According to r2SCAN, the (010) monoclinic Cu2C5NH4SCl surface (Pc, No. 7) (outermost layer Cl, subsurface Cu and Cu, from the bulk band edges) has an EA of 3.55 eV. According to r2SCAN, the (001) surface of CaB2O4 (Pbcn) (ending in O over B, from the bulk band edges) has an EA of 0.53 eV.